DFT results

Al at the Σ13 (510)[001] symmetric tilt grain boundary in fcc Cu, replacing the most tightly squeezed copper atom, one solute atom for every 0.98 nm²; r2SCAN meta-GGA (remark: this method missed its lab check); E_seg vs. substitutional solute in bulk Cu (E_seg < 0: segregation favored): 0.22 eV